First-principles data

When a w-AlN(0001) capacitor (Al(111) electrodes, shorted, V = 0) (6 cation planes thick, fcc Al strained to fit the film, abrupt single-domain model) is calculated with r2SCAN+rVV10 (remark: not checked against measurements), the average out-of-plane polar cation–anion displacement in the bulk is 0.59 Å. When a Pca2_1 ZrO2(111) ferroelectric capacitor with V-terminated VN(111) electrodes under short-circuit boundary conditions (6 cation planes thick, rock-salt VN strained to fit the film, abrupt single-domain model, polarization counted from cubic fluorite) is calculated with r2SCAN+rVV10 (remark: not checked against measurements; the film became distorted at an interface), the average out-of-plane polar cation–anion displacement in the bulk is 0.17 Å.